First-principles data

Formula	Symmetry	System	Method	Result
TiZnGa	P63/mmc	-	PET-MAD-S 1.6 (machine-learned potential)	atomic volume 15 Å^3/atom
AlGaS2Te	Pmm2	2 + 2 superlattice	HSE	formation energy -0.8 eV atom⁻¹
PdPtNi2Ge2	P21/m	(2+2) SL	PET-OMat-S (machine-learned potential)	atomic volume 14 Å^3/atom
HfZrTiAlN	Amm2	(1+1) SL	PET-OMat-S (machine-learned potential)	atomic volume 16 Å^3/atom
CrIr3	Pm-3m	-	WC	net magnetic moment μ 0.3 μB/atom
Ba4GeP	P4/mmm	-	HSEsol	atomic volume 39 Å^3/atom
Nb2Cr3Co	R-3m	-	HSE	calculated electronic band gap 0.0 eV
SrAuP	I-4m2	-	r²SCAN	formation energy -1.0 eV atom⁻¹